{"compound": "LiOCN", "space_group": "R3m", "system": "compare: mixture", "method": "PBE against the same mixture", "formation energy from competing phases (GGA-PBE) [meV/atom]": 119}
{"compound": "ordered HgSe0.25S0.75", "space_group": "Pm", "system": "compare: mixture", "method": "PBE against the same mixture", "formation energy from competing phases (GGA-PBE) [meV/atom]": 24}